First-principles data

crystal	case	theory	remark	electric quadrupole coupling constant C_Q of the O-17 nucleus [MHz]
amorphous InGaZnO4 (cooled at 3 K/ps)	O atom (bonded to 2 In, 1 Ga and 1 Zn at 2.02 to 2.20 Å), defect-free, quenched sample 3	r2SCAN with semicore states	such values missed their lab check; a learned potential made the glass	3.11